Simulation summary

Calculations on GaCu₂Ag (No. 187) with r2SCAN yield a DOS within ~0.2 eV of E_F of 0.208 states/eV per atom, an average band velocity magnitude at E_F of 10.29 10⁵ m/s, a VRH shear modulus G of 44.07 GPa, an E_Hill of 117.9 GPa, an elastic constant C11 of 179.5 GPa and an elastic constant C12 of 94.53 GPa. Calculations on Fe2RuIn3 (P4/mmm) with r2SCAN yield a DOS within ~0.2 eV of E_F of 0.579 states/eV per atom, a spin polarization near the Fermi level of -39.50 % and a maximum atom-resolved spin moment of 2.694 μ_B.